Computed values

Cd6MgSeTe6 [R3m]; DFT (r2SCAN) (remark: without LO-TO splitting); top optical phonon 262 cm-1
AlB2Ga2Sb5 [R3m]; DFT (r2SCAN) (remark: without LO-TO splitting); top optical phonon 568 cm-1
AgLaOSe [P4/nmm], +2% [001] uniaxial strain, lateral dimensions fixed; vdW-DF2 (remark: without LO-TO splitting); top optical phonon 401 cm-1
ordered Hg0.75Zn0.25Te [Amm2], under an applied pressure of 4 GPa; Stillinger-Weber (force field) (remark: without LO-TO splitting); top optical phonon 274 cm-1